Crystal & Space group & Method & Result \\
\hline
Ti5V5Si6 & Amm2 & r2SCAN meta-GGA & plasma frequency ωp 1.41 eV; root mean square (RMS) electron velocity on the Fermi surface 1.41 ×10⁵ m/s; bulk resistivity × electron mean free path 38.8 ×10⁻¹⁶ Ω m²; minimum plasma frequency 1.06 eV; maximum Drude plasma frequency 1.62 eV; product of resistivity and electron mean free path along the most favourable axis 30.9 ×10⁻¹⁶ Ω m² \\
Hf₃Ni₇Si₄ & C2/m, No. 12 & r2SCAN meta-GGA & plasma frequency ωp 2.37 eV; root mean square (RMS) electron velocity on the Fermi surface 2.13 ×10⁵ m/s; bulk resistivity × electron mean free path 20.5 ×10⁻¹⁶ Ω m²; minimum plasma frequency 2.14 eV; maximum Drude plasma frequency 2.66 eV; product of resistivity and electron mean free path along the most favourable axis 16.8 ×10⁻¹⁶ Ω m² \\
YCu2GeSi & I4mm & r2SCAN meta-GGA & plasma frequency ωp 4.82 eV; root mean square (RMS) electron velocity on the Fermi surface 7.81 ×10⁵ m/s; bulk resistivity × electron mean free path 17.4 ×10⁻¹⁶ Ω m²; minimum plasma frequency 4.57 eV; maximum Drude plasma frequency 4.94 eV; product of resistivity and electron mean free path along the most favourable axis 16.3 ×10⁻¹⁶ Ω m² \\
Ti₂TaPd & P4/mmm, No. 123 & r2SCAN meta-GGA & plasma frequency ωp 5.25 eV; root mean square (RMS) electron velocity on the Fermi surface 4.62 ×10⁵ m/s; bulk resistivity × electron mean free path 8.61 ×10⁻¹⁶ Ω m²; minimum plasma frequency 3.77 eV; maximum Drude plasma frequency 5.85 eV; product of resistivity and electron mean free path along the most favourable axis 7.13 ×10⁻¹⁶ Ω m² \\
TiNiGe & Pnma, No. 62 & r2SCAN meta-GGA & plasma frequency ωp 0.96 eV; root mean square (RMS) electron velocity on the Fermi surface 2.22 ×10⁵ m/s; bulk resistivity × electron mean free path 123 ×10⁻¹⁶ Ω m²; minimum plasma frequency 0.72 eV; maximum Drude plasma frequency 1.18 eV; product of resistivity and electron mean free path along the most favourable axis 83.4 ×10⁻¹⁶ Ω m² \\
Ca₄MgGa₂ & R3̄m, No. 166 & r2SCAN meta-GGA & plasma frequency ωp 1.75 eV; root mean square (RMS) electron velocity on the Fermi surface 2.19 ×10⁵ m/s; bulk resistivity × electron mean free path 42.7 ×10⁻¹⁶ Ω m²; minimum plasma frequency 1.62 eV; maximum Drude plasma frequency 1.81 eV; product of resistivity and electron mean free path along the most favourable axis 41.0 ×10⁻¹⁶ Ω m² \\
K3PbPu3S8 & R-3m & r²SCAN+rVV10 & plasma frequency ωp 0.33 eV; root mean square (RMS) electron velocity on the Fermi surface 0.33 ×10⁵ m/s; bulk resistivity × electron mean free path 187 ×10⁻¹⁶ Ω m²; minimum plasma frequency 0.02 eV; maximum Drude plasma frequency 0.40 eV; product of resistivity and electron mean free path along the most favourable axis 125 ×10⁻¹⁶ Ω m² \\
Hf₂PdAl₃ & P6₃/mmc, No. 194 & r2SCAN meta-GGA & plasma frequency ωp 3.53 eV; root mean square (RMS) electron velocity on the Fermi surface 3.69 ×10⁵ m/s; bulk resistivity × electron mean free path 15.8 ×10⁻¹⁶ Ω m²; minimum plasma frequency 2.98 eV; maximum Drude plasma frequency 4.43 eV; product of resistivity and electron mean free path along the most favourable axis 10.3 ×10⁻¹⁶ Ω m² \\
Al₂SbO₆ & P4₂/mnm, No. 136 & r2SCAN meta-GGA & plasma frequency ωp 1.63 eV; root mean square (RMS) electron velocity on the Fermi surface 1.56 ×10⁵ m/s; bulk resistivity × electron mean free path 32.2 ×10⁻¹⁶ Ω m²; minimum plasma frequency 1.16 eV; maximum Drude plasma frequency 1.82 eV; product of resistivity and electron mean free path along the most favourable axis 27.0 ×10⁻¹⁶ Ω m² \\
Nb₅Ga₂As & I4/mcm, No. 140 & r2SCAN meta-GGA & plasma frequency ωp 2.26 eV; root mean square (RMS) electron velocity on the Fermi surface 3.58 ×10⁵ m/s; bulk resistivity × electron mean free path 37.3 ×10⁻¹⁶ Ω m²; minimum plasma frequency 2.20 eV; maximum Drude plasma frequency 2.29 eV; product of resistivity and electron mean free path along the most favourable axis 37.1 ×10⁻¹⁶ Ω m² \\
Ti₄MoBi & C2/m, No. 12 & r2SCAN meta-GGA & plasma frequency ωp 2.55 eV; root mean square (RMS) electron velocity on the Fermi surface 2.84 ×10⁵ m/s; bulk resistivity × electron mean free path 22.9 ×10⁻¹⁶ Ω m²; minimum plasma frequency 1.79 eV; maximum Drude plasma frequency 3.24 eV; product of resistivity and electron mean free path along the most favourable axis 14.1 ×10⁻¹⁶ Ω m² \\
Ta₂NbSe₂S₄ & P3m1, No. 156 & r²SCAN+rVV10 & plasma frequency ωp 1.82 eV; root mean square (RMS) electron velocity on the Fermi surface 2.52 ×10⁵ m/s; bulk resistivity × electron mean free path 43.0 ×10⁻¹⁶ Ω m²; minimum plasma frequency 0.82 eV; maximum Drude plasma frequency 2.15 eV; product of resistivity and electron mean free path along the most favourable axis 31.5 ×10⁻¹⁶ Ω m² \\
Zr₆RhZn & R3̄, No. 148 & r2SCAN meta-GGA & plasma frequency ωp 3.17 eV; root mean square (RMS) electron velocity on the Fermi surface 2.69 ×10⁵ m/s; bulk resistivity × electron mean free path 14.4 ×10⁻¹⁶ Ω m²; minimum plasma frequency 3.17 eV; maximum Drude plasma frequency 3.18 eV; product of resistivity and electron mean free path along the most favourable axis 14.4 ×10⁻¹⁶ Ω m² \\
RhCuZn₂ & I4/mmm, No. 139 & r2SCAN meta-GGA & plasma frequency ωp 6.77 eV; root mean square (RMS) electron velocity on the Fermi surface 9.45 ×10⁵ m/s; bulk resistivity × electron mean free path 10.3 ×10⁻¹⁶ Ω m²; minimum plasma frequency 5.77 eV; maximum Drude plasma frequency 8.42 eV; product of resistivity and electron mean free path along the most favourable axis 6.61 ×10⁻¹⁶ Ω m² \\
ordered Ba₀.₅Sr₀.₅Ir & Amm2, No. 38 & r2SCAN meta-GGA & plasma frequency ωp 2.74 eV; root mean square (RMS) electron velocity on the Fermi surface 4.49 ×10⁵ m/s; bulk resistivity × electron mean free path 30.6 ×10⁻¹⁶ Ω m²; minimum plasma frequency 2.16 eV; maximum Drude plasma frequency 3.56 eV; product of resistivity and electron mean free path along the most favourable axis 19.5 ×10⁻¹⁶ Ω m² \\
La₂ZnGa₂ & C2/m, No. 12 & r2SCAN meta-GGA & plasma frequency ωp 2.19 eV; root mean square (RMS) electron velocity on the Fermi surface 2.85 ×10⁵ m/s; bulk resistivity × electron mean free path 33.4 ×10⁻¹⁶ Ω m²; minimum plasma frequency 2.07 eV; maximum Drude plasma frequency 2.30 eV; product of resistivity and electron mean free path along the most favourable axis 31.1 ×10⁻¹⁶ Ω m² \\
Hf6CuBi2 & P-62m & r2SCAN meta-GGA & plasma frequency ωp 2.96 eV; root mean square (RMS) electron velocity on the Fermi surface 3.41 ×10⁵ m/s; bulk resistivity × electron mean free path 19.6 ×10⁻¹⁶ Ω m²; minimum plasma frequency 1.65 eV; maximum Drude plasma frequency 4.56 eV; product of resistivity and electron mean free path along the most favourable axis 8.44 ×10⁻¹⁶ Ω m² \\
Sc₅Zr₅Sb₆ & Amm2, No. 38 & r2SCAN meta-GGA & plasma frequency ωp 2.85 eV; root mean square (RMS) electron velocity on the Fermi surface 3.70 ×10⁵ m/s; bulk resistivity × electron mean free path 24.5 ×10⁻¹⁶ Ω m²; minimum plasma frequency 2.14 eV; maximum Drude plasma frequency 3.80 eV; product of resistivity and electron mean free path along the most favourable axis 15.4 ×10⁻¹⁶ Ω m² \\
Ce₃NiSiS₇ & P6₃, No. 173 & r2SCAN meta-GGA & plasma frequency ωp 0.74 eV; root mean square (RMS) electron velocity on the Fermi surface 0.98 ×10⁵ m/s; bulk resistivity × electron mean free path 125 ×10⁻¹⁶ Ω m²; minimum plasma frequency 0.20 eV; maximum Drude plasma frequency 1.25 eV; product of resistivity and electron mean free path along the most favourable axis 48.4 ×10⁻¹⁶ Ω m² \\
CaNiAsH₂ & P6₃/mmc, No. 194 & r2SCAN meta-GGA & plasma frequency ωp 4.78 eV; root mean square (RMS) electron velocity on the Fermi surface 7.07 ×10⁵ m/s; bulk resistivity × electron mean free path 15.5 ×10⁻¹⁶ Ω m²; minimum plasma frequency 4.04 eV; maximum Drude plasma frequency 6.00 eV; product of resistivity and electron mean free path along the most favourable axis 11.1 ×10⁻¹⁶ Ω m² \\
V6BC3 & P21/m & r2SCAN meta-GGA & plasma frequency ωp 2.41 eV; root mean square (RMS) electron velocity on the Fermi surface 2.06 ×10⁵ m/s; bulk resistivity × electron mean free path 19.0 ×10⁻¹⁶ Ω m²; minimum plasma frequency 2.27 eV; maximum Drude plasma frequency 2.51 eV; product of resistivity and electron mean free path along the most favourable axis 17.6 ×10⁻¹⁶ Ω m² \\
Ca₃PtIn₃Sn₂ & P6̄2m, No. 189 & r2SCAN meta-GGA & plasma frequency ωp 3.22 eV; root mean square (RMS) electron velocity on the Fermi surface 6.22 ×10⁵ m/s; bulk resistivity × electron mean free path 31.3 ×10⁻¹⁶ Ω m²; minimum plasma frequency 3.20 eV; maximum Drude plasma frequency 3.22 eV; product of resistivity and electron mean free path along the most favourable axis 29.3 ×10⁻¹⁶ Ω m² \\
ScPdZnGa & F4̄3m, No. 216 & r2SCAN meta-GGA & plasma frequency ωp 4.46 eV; root mean square (RMS) electron velocity on the Fermi surface 6.21 ×10⁵ m/s; bulk resistivity × electron mean free path 15.7 ×10⁻¹⁶ Ω m² \\
ScBe₅ & P6/mmm, No. 191 & r2SCAN meta-GGA & plasma frequency ωp 5.36 eV; root mean square (RMS) electron velocity on the Fermi surface 6.92 ×10⁵ m/s; bulk resistivity × electron mean free path 12.1 ×10⁻¹⁶ Ω m²; minimum plasma frequency 5.26 eV; maximum Drude plasma frequency 5.54 eV; product of resistivity and electron mean free path along the most favourable axis 11.6 ×10⁻¹⁶ Ω m² \\
ordered Ba₀.₅Sr₀.₅Mg & P4/mmm, No. 123 & r2SCAN meta-GGA & plasma frequency ωp 3.53 eV; root mean square (RMS) electron velocity on the Fermi surface 4.85 ×10⁵ m/s; bulk resistivity × electron mean free path 21.5 ×10⁻¹⁶ Ω m²; minimum plasma frequency 3.15 eV; maximum Drude plasma frequency 3.70 eV; product of resistivity and electron mean free path along the most favourable axis 19.5 ×10⁻¹⁶ Ω m² \\
VRe & Pm3̄m, No. 221 & r2SCAN meta-GGA & plasma frequency ωp 5.36 eV; root mean square (RMS) electron velocity on the Fermi surface 5.66 ×10⁵ m/s; bulk resistivity × electron mean free path 10.6 ×10⁻¹⁶ Ω m² \\
Sn₄As₆P & Cc, No. 9 & r²SCAN+rVV10 & plasma frequency ωp 1.80 eV; root mean square (RMS) electron velocity on the Fermi surface 3.56 ×10⁵ m/s; bulk resistivity × electron mean free path 59.0 ×10⁻¹⁶ Ω m²; minimum plasma frequency 0.99 eV; maximum Drude plasma frequency 2.66 eV; product of resistivity and electron mean free path along the most favourable axis 29.6 ×10⁻¹⁶ Ω m² \\
SrMg & Pm-3m & r2SCAN meta-GGA & plasma frequency ωp 4.65 eV; root mean square (RMS) electron velocity on the Fermi surface 5.86 ×10⁵ m/s; bulk resistivity × electron mean free path 14.7 ×10⁻¹⁶ Ω m² \\
Dy4Ni2InGe4 & C2/m & r2SCAN meta-GGA & plasma frequency ωp 2.53 eV; root mean square (RMS) electron velocity on the Fermi surface 4.09 ×10⁵ m/s; bulk resistivity × electron mean free path 33.2 ×10⁻¹⁶ Ω m²; minimum plasma frequency 2.16 eV; maximum Drude plasma frequency 2.92 eV; product of resistivity and electron mean free path along the most favourable axis 26.0 ×10⁻¹⁶ Ω m² \\
NiRh₄ & Immm, No. 71 & r2SCAN meta-GGA & plasma frequency ωp 6.36 eV; root mean square (RMS) electron velocity on the Fermi surface 3.88 ×10⁵ m/s; bulk resistivity × electron mean free path 5.33 ×10⁻¹⁶ Ω m²; minimum plasma frequency 5.71 eV; maximum Drude plasma frequency 7.14 eV; product of resistivity and electron mean free path along the most favourable axis 4.34 ×10⁻¹⁶ Ω m² \\
BaMg2InGe & I4mm & r2SCAN meta-GGA & plasma frequency ωp 3.70 eV; root mean square (RMS) electron velocity on the Fermi surface 7.19 ×10⁵ m/s; bulk resistivity × electron mean free path 26.8 ×10⁻¹⁶ Ω m²; minimum plasma frequency 2.31 eV; maximum Drude plasma frequency 4.22 eV; product of resistivity and electron mean free path along the most favourable axis 21.0 ×10⁻¹⁶ Ω m² \\
Ni₂₁Si₂B₆ & Fm3̄m, No. 225 & r2SCAN meta-GGA & plasma frequency ωp 3.10 eV; root mean square (RMS) electron velocity on the Fermi surface 2.63 ×10⁵ m/s; bulk resistivity × electron mean free path 14.9 ×10⁻¹⁶ Ω m²; degree of spin polarization of the current 10 % \\